Simulation summary

Within DFT-HSE06, F on O's site next to a vacancy of Si in α-quartz SiO2 (P3221) (charge -2, spin 1/2, about C1 symmetry, nucleus: Si with 4 O at 1.60 to 1.65 Å, 1.6 Å from the atom with the most spin) (remark: HSE06, which gave the structure, may spread the hole too far; the isotropic part lacks core polarization) is found to have a ²⁹Si HFC Axx (principal value of smallest magnitude) of 30.7 MHz, a middle principal silicon-29 HFC value by magnitude of 34.4 MHz and a ²⁹Si principal hyperfine coupling constant of largest magnitude of 37.2 MHz.
Within HSE06 on r2SCAN+rVV10 geometries, 2D SnTe (monolayer, SnS prototype) (biaxially strained by -4%, initialized in a polar state and then relaxed) (remark: not checked against measurements; it has no polar well) is found to have a valence band maximum relative to the vacuum above (at 0.83 of the way from Γ to X) of -3.622 eV and a conduction band edge Ec at 0.84 of the Γ–Y distance from the zone center, relative to the vacuum level on the upper side of -3.147 eV.
Within r2SCAN+rVV10, one triplet O2 molecule in hydrogenated amorphous silicon carbonitride (SiCN:H) with 39% H (modelled as Si36N22C28H54) (at one cell's lowest site, centred 2.79 Å from the nearest atom of the undisturbed glass, closest contact O to H 2.67 Å) (remark: not checked against measurements; the glass is a bond-switching model; the search can miss sites where the gas takes an electron or reacts) is found to have a dissolution energy (referenced to the free gas, negative if favorable) of -0.26 eV and a zero-point vibrational energy (ZPVE) correction to the solution energy of 0.01 eV.
Within r2SCAN on HSE06 geometries, C on O's site in monoclinic ZrO2 (P21/c) (charge +2, spin 1, on the O site with 3 Zr at a mean 2.09 Å, about C1 symmetry, nucleus: Zr with 6 O at 2.09 to 2.26 Å and 1 C at 2.37 Å, 2.37 Å from the atom with the most spin) (remark: this charge is never the stable one; the ground state is unsure) is found to have a quadrupole interaction constant eQV_zz/h for zirconium-91 of -35.6 MHz and a Voronoi spin population of the atom of 0.080 electrons.
the reaction Ru(C2H5)Cp(CO)2* + O* → Ru(cyclo[CCHCHCHCH])(C2H5)(CO)2* + OH* on Ru(0001) precovered with 7.5 O per nm² (surface cell area 1.59 nm²) was studied in RPBE//rev-vdW-DF2 (remark: an adsorbed state may be short-lived; a lower minimum lies just before the saddle), where its ΔE‡ from the separately adsorbed reactants equals 0.52 eV.
Within r2SCAN molecular dynamics, one impact of a neutral 15 eV Ar atom on monolayer MoS2 (normal incidence, aimed 0.1 Å from the center of the widest gap in the top layer, impact parameters 1.73 and 1.87 Å to two top-layer S atoms, slab temperature 0 K, depth measured from the topmost host atom (negative above it)) (remark: one trajectory, not a mean) is found to have a change in potential energy ΔU at t = 78.1 fs of 9.63 eV, a change in potential energy ΔU at t = 93.9 fs of 7.07 eV, a change in potential energy ΔU at t = 106.7 fs of 5.74 eV, a change in potential energy ΔU at t = 119.1 fs of 6.14 eV and a change in potential energy ΔU at t = 161.2 fs of 4.11 eV.
Within HSE06 + Boltzmann transport with a constant relaxation time, tetragonal LaNi9Si2 (I41/amd) (r²SCAN geometry) (remark: the same calculation in r2SCAN missed its lab check on Hall coefficients for a constant mean free path; so anisotropic that a polycrystal's value can lie far from the mean) is found to have an initial slope dρ_H/dB of the ordinary Hall resistivity for B ∥ a at 295 K (negative if electron-like) of -1.50 ×10⁻¹⁰ m³/C, a normal Hall coefficient at 295 K in a weak magnetic field parallel to c (negative for n-type conduction) of 0.479 ×10⁻¹⁰ m³/C and an ordinary Hall effect (OHE) coefficient averaged over orientations at 295 K (weak field, negative for electrons) of -0.842 ×10⁻¹⁰ m³/C.
the gas-phase DEA pathway of Sc(SH)2 with Sc(SH)⁻ as the ionic fragment and SH as the neutral fragment was studied in CCSD(T)//ωB97X-D3(BJ) (remark: not checked against measurements), where its thermochemical threshold at 0 K equals 2.71 eV.
Ni substituting for one Mo atom in the first layer of the Mo(110) surface was studied in BEEF-vdW on rescaled rev-vdW-DF2 geometries (remark: the same calculation in rev-vdW-DF2 missed its lab check on pure metals), where its energy change on replacing one Mo with Ni (solid Mo and ferromagnetic solid Ni reservoirs) equals -0.09 eV and its energy of the impurity at this site relative to the same kind of site 4.4 Å deep (negative means more stable here) equals -0.92 eV.
Within B2GP-PLYP-D3(BJ)//ωB97X-D3(BJ), the gas-phase bond fission of YBr2 yielding YBr + Br (remark: not checked against measurements) is found to have a bond dissociation energy at 0 K of 4.38 eV.
Within PBE0-D3(BJ), gaseous CdI is found to have a Cd-I bond distance, center to ligand of 2.688 Å, an IAO charge on the central Cd of 0.65 e and an atoms-in-molecules (AIM) charge of the central Cd atom of 0.43 e.
Within DFT-r2SCAN, N at the O position in m-HfO2 (substitutional on Wyckoff letter e (multiplicity 4), CN(Hf) = 3, CN(O) = 1, overall mean neighbour distance 2.19 Å) (remark: the spin is unsure) is found to have a N local moment for q = +2 (PAW sphere) of 0.46 Bohr magnetons and a N local moment for q = 0 (PAW sphere) of 0.52 Bohr magnetons.